optB88-vdW//rev-vdW-DF2 predicts that SiH2SiH2/RhSi(011) (MnP-type, Si-terminated, axes b < a < c) (remark: the same calculation in rev-vdW-DF2 missed its lab check; some starts fell apart, so it may be short-lived) has a formation energy (reference species: SiH4(g), H2(g)) of -1.37 eV.